Calculated properties

r2SCAN meta-GGA gives Ta4Co3Au2 (space group I4/mcm) a density of 15.62 g/cm³, an energy above competing phases of 109 meV/atom, a cohesive energy of 5.93 eV/atom and a states at Fermi level of 0.71 per eV per atom. Experiment gives As2O5 (P212121) a cohesive energy of 4.0329 eV per atom (0 K). Experiment gives As2O5 (phase not stated) a density of 4.32 g/cm³ (described as amorphous powder). r2SCAN meta-GGA gives As2O5 (space group Pnma) a density of 4.55 g/cm³, an energy above competing phases of 372 meV/atom and a cohesive energy of 3.69 eV/atom. r2SCAN+U predicts that CuMg4O5 (space group I4/m) has a density of 4.27 g/cm³ and an energy above competing phases of 36 meV/atom. r2SCAN meta-GGA predicts that CeCoSi2 (space group Cmcm) has a density of 6.38 g/cm³, an energy above competing phases of -16 meV/atom, a cohesive energy of 5.24 eV/atom and a states at Fermi level of 0.80 per eV per atom. r2SCAN meta-GGA predicts that MoPt2-type Ni2V has a density of 8.41 g/cm³, an energy above competing phases of -11 meV/atom, a cohesive energy of 4.86 eV/atom and a states at Fermi level of 0.82 per eV per atom. r2SCAN+rVV10 predicts that C3Ca2 (space group Pa-3) has a density of 2.35 g/cm³, an energy above competing phases of 35 meV/atom and a cohesive energy of 5.77 eV/atom. r2SCAN meta-GGA gives As4Au2La2Tb (space group C2/m) (no spin) a density of 8.39 g/cm³ and a states at Fermi level of 0.281 per eV per atom. r2SCAN meta-GGA gives HfTaIr6 (space group Fm-3m) a density of 20.88 g/cm³, an energy above competing phases of -1 meV/atom, a cohesive energy of 7.94 eV/atom and a states at Fermi level of 0.47 per eV per atom. GGA-PBEsol predicts that Ba3Ga3Ge2NbO14 (space group P321) has a density of 5.38 g/cm³ and an energy above competing phases of -8 meV/atom. HSE06 hybrid DFT predicts that As11Ga23Ge2P12 (space group P3m1) (no spin) has a density of 4.69 g/cm³. r2SCAN meta-GGA predicts that As3Ga3HgSe2Zn (space group P1) has a density of 5.96 g/cm³, an energy above competing phases of 27 meV/atom and a cohesive energy of 2.89 eV/atom. r2SCAN+rVV10 gives AlO12Sb3Sc2 (space group P21/c) a density of 5.54 g/cm³, an energy above competing phases of 20 meV/atom and a cohesive energy of 5.57 eV/atom. r2SCAN meta-GGA gives Na2O11Ti6 (space group C2/m) a density of 3.95 g/cm³, an energy above competing phases of 70 meV/atom and a cohesive energy of 6.23 eV/atom. r2SCAN meta-GGA predicts that LuCo2Si2 (space group I4/mmm) has a density of 8.34 g/cm³, an energy above competing phases of -86 meV/atom, a cohesive energy of 5.37 eV/atom and a states at Fermi level of 0.39 per eV per atom. r2SCAN meta-GGA predicts that N4OY5 (space group I4/m) has a density of 5.93 g/cm³, an energy above competing phases of 0 meV/atom, a cohesive energy of 6.51 eV/atom and a states at Fermi level of 0.14 per eV per atom. optB86b-vdW predicts that AlCl3LiNb2Se3Te (space group R3) has a density of 4.10 g/cm³, an energy above competing phases of 56 meV/atom and a states at Fermi level of 0.27 per eV per atom. r2SCAN meta-GGA predicts that GaO4Zn3 (space group I-42m) has a density of 5.62 g/cm³, an energy above competing phases of 131 meV/atom, a cohesive energy of 3.86 eV/atom and a states at Fermi level of 0.10 per eV per atom. r2SCAN meta-GGA gives O6OsTi2 (space group Pmma) a density of 6.67 g/cm³, an energy above competing phases of 32 meV/atom, a cohesive energy of 6.37 eV/atom and a states at Fermi level of 0.21 per eV per atom. r2SCAN meta-GGA gives Cl6GdLa17O24 (space group P1) a density of 5.38 g/cm³, an energy above competing phases of 51 meV/atom and a cohesive energy of 6.63 eV/atom. r2SCAN meta-GGA predicts that KN6PSi2Sr2 (space group P21/c) has a density of 3.83 g/cm³ and a cohesive energy of 4.99 eV/atom. r2SCAN+rVV10 predicts that Ba4Bi3SbSr4Te2 (space group C2) has a density of 5.81 g/cm³, an energy above competing phases of 13 meV/atom and a cohesive energy of 3.75 eV/atom. r2SCAN+rVV10 gives Cs2S6Sc5 (space group R-3m) a density of 3.74 g/cm³, an energy above competing phases of 73 meV/atom and a cohesive energy of 5.06 eV/atom. r2SCAN meta-GGA predicts that Pt3Sb2 (space group Ibam) has a density of 14.25 g/cm³, an energy above competing phases of 8 meV/atom, a cohesive energy of 4.81 eV/atom and a states at Fermi level of 0.25 per eV per atom. r2SCAN meta-GGA predicts that NdYMgSiO6 (space group P21) has a density of 5.97 g/cm³.